We ran r2SCAN+rVV10 on Nb3B4(001) (Immm) on top of ZrO2(100) (Pca2_1) (remark: this method failed a lab check: work of separation) and found that its interfacial work of separation is 2.62 J m-2.

We ran r²SCAN on Be in Al at 700 K and found that its grain-boundary segregation free energy ΔG_seg is -0.360 eV, its GB segregation energy at the energetically preferred site is -0.645 eV and its solute misfit volume is -6.399 Å3.

When the MgF2(100) (P4_2/mnm)/Ag2SO4(111) (Fddd) heterojunction is calculated with r2SCAN+rVV10 with HSE06 band edges, the valence band offset of the film with respect to the substrate is -4.17 eV and the conduction band offset of the film with respect to the substrate is 2.30 eV.

We ran r2SCAN+rVV10 on Cd(0001) in contact with CaWO4(001) and found that its interfacial distance is 2.77 Å.

When the AlInP2(100) (P-4m2) [zincblende (110)]/ZnSe(110) (F-43m) heterojunction is calculated with HSE06 (remark: not checked against measurements), the valence band offset of the film with respect to the substrate is 0.54 eV and the conduction band offset of the film with respect to the substrate is 0.38 eV.

When Ag(001) on WSi2(001) (molybdenum disilicide structure) is calculated with r2SCAN+rVV10, the interfacial work of separation is 2.32 J m-2, the work of adhesion (capped at twice the metal surface energy) is 2.32 J m-2, the Young's contact angle is 38 degrees and the interfacial distance is 2.01 Å.

When TiAlN2(001) (P4/mmm) [rock salt (100)] on top of Cu2S(101) (P4_32_12) is calculated with r2SCAN+rVV10, the shortest interfacial contact distance is 2.30 Å and the interface dipole (ID) is -2.07 eV.

We ran r²SCAN on NiGe(001)/Ge(001) interface with interstitial Cl (impurity sheet density 1.03×10¹⁴ cm⁻²) (remark: another sort of site lies lower; the contact is strongly strained; an idealized interface; this method failed its lab check) and found that its ΔE (main interface site → interstitial site in Ge interior) is 2.48 eV, its energy of the interstitial configuration at the interface, measured from the primary interface site is 0.00 eV, its total energy with the impurity replacing Ge in the first atomic layer of Ge minus that with it at the main interface site is -0.07 eV, its energy of an interstitial in bulk NiGe relative to the main interface site is 3.44 eV and its energy at the Ge site in bulk NiGe relative to the main interface site is 1.98 eV.

When Pmc21 ScAlN2(100) [wurtzite (11-20)] on Pmn21 Cu2ZnSiS4(110) is calculated with r2SCAN+rVV10 with HSE06 band edges, the valence band offset of the film with respect to the substrate is -0.14 eV and the conduction band offset of the film with respect to the substrate is 1.37 eV.

When Fm-3m Co2FeAl(110) on P-4m2 Ga2AsP(100) [zincblende (110)] is calculated with r2SCAN+rVV10 (remark: this method failed a lab check: work of separation), the interfacial work of separation is 2.54 J m-2.

We ran r2SCAN+rVV10 with HSE06 band edges on Ta2Se3(10-1) (P2_1/m)/Ca4As2O(001) (I4/mmm) (remark: this method failed a lab check: a barrier's change between two metals on one substrate) and found that its electron injection barrier is 1.48 eV and its hole injection barrier is 0.38 eV.

When Ta3B4 on SiGe(110) is calculated with r²SCAN, the interface energy per unit area is 1.46 J m-2.

When the β-(AlxGa1−x)2O3 (x = 0.625)/β-Al0.25In0.5Ga1.25O3 heterojunction, (010) orientation, at the in-plane lattice constant of β-Ga2O3 is calculated with a dielectric-dependent hybrid + spin-orbit coupling (remark: this method failed a lab check: barrier for holes), the valence band offset of the first layer with respect to the second layer is -0.212 eV.

When GeAsSe(001) (Pnna) on top of CdTe(110) (F-43m) is calculated with r2SCAN+rVV10, the interfacial work of separation is 0.17 J m-2, the shortest interfacial contact distance is 3.54 Å and the interface dipole (ID) is 0.03 eV.

When Y(0001) in contact with NaCl(110) is calculated with r2SCAN+rVV10 with HSE06 band edges, the electron injection barrier is 1.24 eV.

When crystalline Nb on amorphous HfO2 with 4.5 O/nm² between them is calculated with r2SCAN with HSE06 band edges (remark: a learned potential made the glass; doubtful), the hole injection barrier is 4.012 eV.

We ran r2SCAN+rVV10 with HSE06 band edges on F-43m CdS(110) on P2/c Lu2WO6(001) and found that its valence band offset of the film with respect to the substrate is 1.87 eV and its conduction band offset of the film with respect to the substrate is -0.77 eV.

When ZnSe(100) (F-43m) on top of AlInN2(100) (Pmc2_1) [wurtzite (11-20)] is calculated with r2SCAN+rVV10, the interfacial work of separation is 1.60 J m-2, the shortest interfacial contact distance is 1.92 Å and the interface dipole (ID) is 0.11 eV.

We ran r2SCAN+rVV10 on YMg(111) (Pm-3m) on top of GaS(0001) (P6_3/mmc) (remark: this method failed a lab check: work of separation) and found that its interfacial work of separation is 1.92 J m-2.

When SrHfO3(001) (Pnma) on top of Ga2AsP(100) (P-4m2) [zincblende (110)] is calculated with r2SCAN+rVV10, the interfacial work of separation is 1.29 J m-2, the shortest interfacial contact distance is 1.92 Å and the interface dipole (ID) is -1.22 eV.

When the In0.0625Al0.25Ga0.6875N/GaN heterojunction, (10−10) orientation, at the in-plane lattice constant of GaN is calculated with HSE06 + spin-orbit coupling, the conduction band offset of the second layer with respect to the first layer is -0.092 eV, the theoretical band gap Eg of the first layer is 3.457 eV and the theoretical band gap Eg of the second layer is 3.222 eV.

We ran r2SCAN+rVV10 with HSE06 band edges on ZrSe2 on WSe2 (remark: this method failed a lab check: barrier for holes) and found that its valence band offset of the bottom layer with respect to the top layer is 0.710 eV.

We ran r2SCAN+rVV10 on Nb2B3(010) (Cmcm) on top of BiScO3(010) (Cc) and found that its shortest interfacial contact distance is 2.00 Å.

When Os3Pt/a-HfO2 is calculated with r²SCAN (remark: a learned potential made the glass; this method failed a lab check: effective work function on HfO₂), the gate electrode EWF is 4.679 eV.